Calculations on NiO (R-3m) (+1.5% uniaxial strain along [1-100], other dimensions held) with TM yield a total magnetic moment per atom of 0.00 Bohr magnetons per atom.
With MACE-MPA-0 (machine-learned potential), we obtain for trigonal MgHf₂Ni₄Al (#164) (under biaxial strain of +1% in the (101̄0) plane) a strain energy per atom of 2.427 meV per atom and a mean in-plane normal stress in the tension-positive convention of 2.577 GPa.
With PET-OMat-S (machine-learned potential), we obtain for monoclinic SnSeO₅ (#15) an atomic volume of 15.0 Å^3/atom.
Calculations on tetragonal Cu₃BiSe₄ (#121) with PET-OMat-S (machine-learned potential) (remark: without LO-TO splitting) yield a highest phonon wavenumber at q = 0 (without LO–TO splitting) of 199 cm-1.
Calculations on C12H14N2O2Te4 (P21/c) with rVV10 yield a shear modulus (VRH average) of 4.55 GPa, a Young's modulus E in the Hill approximation of 12.16 GPa and an isotropic Poisson ratio (VRH) of 0.337.
With GGA-PBEsol, we obtain for monoclinic CaSF (#12) a min. optical phonon freq. at Γ (imag. as negative) of 98.05 cm-1, a relative permittivity ε_r (electronic contribution, averaged over directions) of 3.697 and a static refractive index n(0) averaged over directions of 1.923.
Calculations on Rb3CoH6 (Fm-3m) with LAK yield an atomic volume of 15.6 Å^3/atom.
Calculations on orthorhombic In₂B₂NAs₃ (#38) with vdW-DF3-opt1 (remark: doubtful) yield a mean density of states in a window of roughly ±0.2 eV centred on E_F of 0.400 states/eV per atom.
With HSE12s, we obtain for C5H4N2O3S2 (P-1) a computed E_g of 3.06 eV.
With SevenNet-0 (machine-learned potential), we obtain for orthorhombic Sr₄Al₅Zn (#38) (remark: doubtful: it relaxed to a cell whose proportions differ from the given one's by over 8%; without LO-TO splitting) a highest phonon wavenumber at q = 0 (without LO–TO splitting) of 298 cm-1.
With HSE, we obtain for tetragonal VCrPt₆ (#123) a S-wave velocity of the polycrystalline material of 2.263 km/s and a Debye temperature from elastic wave velocities of 306.8 K.
With r²SCAN, we obtain for tetragonal BaCa₂NP (#123) (at 6 GPa) (remark: doubtful) a unit-cell edge length c of 5.156 angstrom.
With SevenNet-0 (machine-learned potential), we obtain for trigonal HgMgSeTe (#156) a bulk modulus of 38 GPa.
With r2SCAN-L, we obtain for Cs2PtTeO6 (P-3m1) a CBM effective mass of 4.31 m0.
Calculations on tetragonal YPt₂Ge₂ (#129) (at 12 GPa) with HISS+SOC yield a computed E_g of 0.00 eV.
Calculations on trigonal Ag₃HfRh₈ (#156) with GGA-PBEsol yield a min. optical phonon freq. at Γ (imag. as negative) of -66.30 cm-1.
With MS-B86bl, we obtain for tetragonal MgMnSe₂ (#123) (at 10 GPa) (remark: not the ground state) a total magnetic moment per atom of 1.22 Bohr magnetons per atom.
With r²SCAN, we obtain for orthorhombic Y₄Sb₃Se (#25) an atomic volume of 29.4 Å^3/atom.
With HISS, we obtain for cubic MgNbRh₂ (#225) a computed E_g of 0.00 eV.
Calculations on SrPbSn2O6 (I-42m) (+3% biaxial strain in the (100) plane) with MN15-L yield a CBM effective mass of 0.38 m0.
With r2SCAN-L, we obtain for tetragonal W₃Al (#123) a mean density of states in a window of roughly ±0.2 eV centred on E_F of 0.692 states/eV per atom.
Calculations on PtCu5Al4 (P3m1) with GGA-PBEsol (remark: doubtful) yield a mean density of states in a window of roughly ±0.2 eV centred on E_F of 0.376 states/eV per atom.
Calculations on monoclinic VHf₂SeS₅ (#8) (at 2 GPa) with rVV10 yield a total magnetic moment per atom of 0.11 Bohr magnetons per atom.
With LDA, we obtain for orthorhombic AlS (aluminum monosulfide) (#58) a hole eff. mass (directional harmonic avg.) of 0.805 m0.
Calculations on rhombohedral VMoS₂Se₂ (#160) ((0001)-plane biaxial strain: -2.4%, cell clamped out of plane) with HSE06+D3(BJ) yield a total magnetic moment per atom of 0.17 Bohr magnetons per atom.
With HISS, we obtain for monoclinic KLiMnO₂ (#12) (moments aligned ferromagnetically) a computed E_g of 3.12 eV.
With EAM (force field), we obtain for trigonal Ti₅Cu₇ (#164) an atomic volume of 14.1 Å^3/atom.
Calculations on a sheet of AlSe (+2% biaxial strain in its plane) with r²SCAN yield a strain energy per atom of 7.359 meV per atom and an avg. in-plane σ_2D (tension > 0) of 1.888 N/m.
Calculations on orthorhombic Pt₃Cu₂Al (#65) with HSE yield a formation enthalpy of -0.66 eV atom⁻¹.
Calculations on monoclinic C₇H₆N₂ (#4) with HSE06+D3 yield a computed lowest direct band-gap energy E_dir of 4.538 eV.
Calculations on tetragonal TaP (tantalum phosphide) (#109) (under uniaxial strain of +2% in the [001] direction, other dimensions fixed) with PET-OMAD-S+D3(BJ) (machine-learned potential) yield a strain energy per atom of 5.122 meV per atom and a uniaxial stress (tension positive) of 5.415 GPa.
With LDA, we obtain for S (Pm-3m) (at 1.5 GPa) a mean density of states in a window of roughly ±0.2 eV centred on E_F of 0.460 states/eV per atom.